Computed values

1. Co3SnTe5 in P2/m, 119Sn Mössbauer spectrum: DFT-r2SCAN Sn isomer shift relative to CaSnO3 or SnO2 2.31 mm/s, tin quadrupole splitting Δ -1.53 mm/s, Sn-site Vzz 17.2 ×10²¹ V/m², ηQ(Sn) 0.65
2. panichiite ((NH4)2SnCl6), 119Sn Mössbauer spectrum: r2SCAN+rVV10 Sn isomer shift relative to CaSnO3 or SnO2 0.66 mm/s, tin quadrupole splitting Δ 0.00 mm/s
3. AgSn4Se5 in I4/m, 119Sn Mössbauer spectrum: r2SCAN+rVV10 Sn isomer shift relative to CaSnO3 or SnO2 3.42 mm/s, tin quadrupole splitting Δ -0.10 mm/s, Sn-site Vzz 1.20 ×10²¹ V/m², ηQ(Sn) 0.07
4. TlZnSnBr5 in C2/c, 119Sn Mössbauer spectrum: r2SCAN+rVV10 Sn isomer shift relative to CaSnO3 or SnO2 4.23 mm/s, tin quadrupole splitting Δ 0.75 mm/s, Sn-site Vzz -8.99 ×10²¹ V/m², ηQ(Sn) 0.14